Simulation summary

FeLiP(100) surface in P4/nmm, 9.2-Å-thick slab
functional: WC
remark: doubtful: it includes the strain energy of another functional's geometry
γ_surf: 1.83 J/m^2

VReSi4 in C2/m, (100) surface, 11.5 Å film
functional: PET-OMat-S (machine-learned potential)
γ_surf: 2.24 J/m^2

Sn2Ge2SeS7, sheet
functional: PBEsol
E_f: -0.31 eV atom⁻¹

Pt2SnSe6 in R-3, neutral Sn antisite on the Se site (Sn_Se), 36 atoms per supercell
functional: PBE+D3(BJ)
average DOS within approximately ±0.4 eV of the Fermi level: 0.244 states/eV per atom

GaAlInSbAs2 in C2
functional: LDA
calculated bandgap energy: 0.00 eV

PbSbS2Br in C2/m
functional: r2SCAN
smallest interatomic separation: 2.499 Å

GeSb2S2Te2 in R3m, sheet, 1 layer
functional: rev-vdW-DF2
E_f: -0.17 eV atom⁻¹

NaLi4F5 in I4/mmm
functional: r2SCAN
calculated largest gap near E_F: 9.018 eV
calculated energy gap between occupied and unoccupied states: 9.018 eV

InBi in F-43m, (110) surface, 4.8 Å film
functional: PBE
remark: doubtful: it includes the strain energy of another functional's geometry
γ_surf: 0.20 J/m^2

cubic TiSrO3 in Pm-3m, neutral O vacancy (V_O), 35-atom simulation cell, with respect to the elemental phases
functional: PBEsol
defect formation energy: 5.17 eV

SiGe in Pm
functional: PBEsol
average volume per atom: 21.9 Å³ per atom

hexagonal CdTe(11-20) surface, 14.0-Å-thick slab
functional: revPBE+D3(BJ)
electron affinity: 3.51 eV
lab value: CdTe (zinc blende, F-43m): electron affinity = 4.28 eV (300 K)